HSE06+SOC gives holes in Ag2CdGeS4 in I-42m a peak τ-scaled power factor σS²/τ at room temperature of 16 ×10¹⁰ W/(m K² s), a peak τ-scaled power factor σS²/τ at 600 K of 42 ×10¹⁰ W/(m K² s) and a peak τ-scaled power factor σS²/τ at 900 K of 59 ×10¹⁰ W/(m K² s).
r²SCAN+U gives triclinic Co2GeO3 in #2 (evaluated at temperature T = 600 K) a median free path ℓ of the phonons that carry heat of 15 nm, a median phonon group velocity (heat-carrying modes) of 2.5 km/s and a median τ of heat-carrying phonons of 5.1 ps.
r²SCAN+rVV10 and r²SCAN gives monoclinic ZnBeTe2 in #8 a main Raman peak position of 137 cm^-1, an area % of the strongest Raman peak of 27, a Raman scattering efficiency of the most intense mode of 390 ×10⁻⁹ per cm per sr, a spectrally integrated Raman efficiency (all bands) of 1500 ×10⁻⁹ per cm per sr and an isotropic average of the electronic dielectric tensor of 7.38.
r2SCAN meta-GGA gives orthorhombic SmAuAl in #62 a plasma frequency of 3.4 eV, a root mean square electron velocity on the Fermi surface of 0.40 ×10⁶ m/s, a N_↑(E_F) + N_↓(E_F) of 0.59 per eV per atom, a λ_e-ph of 0.52, an electron–phonon transport coupling constant λ_tr of 0.55 and a median phonon energy weighted by α_tr²F(ω)/ω of 10 meV.